Calculated properties

nickel beryllide (Pm$\bar{3}$m, #221)
functional: DFT (r2SCAN)
formation energy: -0.46 eV per atom

W$_{2}$Zr (Fd$\bar{3}$m, #227)
functional: DFT (r2SCAN)
formation energy: -0.14 eV per atom

InErO$_{3}$ (P6$_{3}$cm, #185)
functional: r²SCAN+rVV10
formation energy: -2.94 eV per atom

InMgCuTe$_{3}$ (Cm, #8)
functional: DFT (r2SCAN)
formation energy: -0.57 eV per atom

ThLaSb$_{2}$Te$_{2}$ (P4/nmm, #129)
functional: r²SCAN+rVV10
formation energy: -1.40 eV per atom

Zn$_{7}$Mg$_{8}$Si$_{17}$As$_{32}$ (I$\bar{4}$, #82), spin-paired calculation
functional: r²SCANh
formation energy: -0.31 eV per atom

Heusler SnPd$_{2}$Y
functional: DFT (r2SCAN)
formation energy: -0.89 eV per atom

barium magnesium tantalate (P$\bar{3}$m1, #164)
functional: r²SCAN+rVV10
formation energy: -3.38 eV per atom

RuTh$_{2}$ (C2/m, #12)
functional: DFT (r2SCAN)
formation energy: -0.40 eV per atom

TaHfC$_{2}$ (R$\bar{3}$m, #166), spin-paired calculation
functional: DFT (r2SCAN)
formation energy: -0.93 eV per atom

Mn$_{2}$Ni$_{3}$Li$_{5}$O$_{10}$ (P$\bar{1}$, #2)
functional: r²SCAN+U
formation energy: -1.85 eV per atom

Ti$_{6}$ON$_{5}$ (C2/m, #12)
functional: r²SCAN+rVV10
formation energy: -2.16 eV per atom